Calculated properties

With r2SCAN on HSE06 geometries, we obtain for nitrogen replacing oxygen paired with nitrogen replacing oxygen in bixbyite In₂O₃ (#206) (charge +2, spin 1, about C2 symmetry, nucleus: In with 4 O at 2.10 to 2.14 Å and 2 N at 2.25 Å, 2.25 Å from the atom with the most spin) (remark: the isotropic part lacks core polarization) an isotropic part of the ¹¹⁵In hyperfine interaction of -133 MHz and a ¹¹⁵In anisotropic HF coupling A_aniso (A∥ = A_iso + 2A_aniso) of 10.2 MHz.